Computed values

r2SCAN+rVV10 run on barium gallium lead hydride (BaGaPbH) (#156) finished: energy of formation = -0.57 eV/atom
r2SCAN run on CdZnP2O7 (C2) finished: energy of formation = -2.15 eV/atom
PBE hop and exchange barriers with kinetic Monte Carlo run on Pd on Pd(100), at 480 K and 0.05 ML/s finished: atoms swapped into the seed = 0.0 %
Our DFT code (PBEsol) run on C: diamond with 1 Si added and 2 C removed, structure 1d1e71 finished: energy from the start = -0.55 eV
VASP (PBEsol) run on Al-doped 4H-SiC (10^16.5 cm⁻³) grown at 1200 °C with an anion share of 0.9 finished: log10 of the holes per cm³ = 16.35, acceptor level = 0.160 eV, supersaturation = -1.28 eV
r2SCAN run on Sr2CoO4 (I4/mmm) finished: largest atomic moment = 1.69 μB, magnetisation = 0.26 T, size of the spin polarisation at Fermi level = 66 %, lead of parallel spins over the best other order = 18 meV per magnetic atom
r2SCAN run on V4GaGe2Si (#140) finished: energy of formation = -0.30 eV/atom
r2SCAN run on Pr4Zn2P2O5 (#186) (remark: 4f levels left out) finished: computed band gap = 1.32 eV